| Formula | Symmetry | System | Method | Result |
|---|---|---|---|---|
| hexagonal W$_2$MoSe$_2$S$_4$ | P-6m2 | - | r2SCAN+rVV10 and r2SCAN | average longitudinal optical (LO) phonon energy 38 meV |
| tetragonal Cs$_2$NaMnF$_6$ | I4/mmm | - | r2SCAN+U | 298 K rms displacement ⟨u_c²⟩^(1/2) of fluorine atoms 0.119 Å; √⟨u_⊥c²⟩ of F at 298 K 0.124 Å |
| FeIn(AsO4)2 | I-4m2 | at 600 K | r2SCAN+U | median mean free path of heat-carrying phonons 4.2 nm; median v$_g$ of heat-carrying phonons 2.7 km/s; κ-weighted median phonon relaxation time 1.1 ps |
| Ta3SBr7 | Cm | electrons | HSE06 + spin-orbit coupling | S at carrier concentration 1e+18 cm⁻³ and T = 600 K -739 uV/K; S at carrier concentration 1e+19 cm⁻³ and T = 600 K -540 uV/K; S at carrier concentration 1e+20 cm⁻³ and T = 600 K -343 uV/K; S at carrier concentration 1e+21 cm⁻³ and T = 600 K -146 uV/K |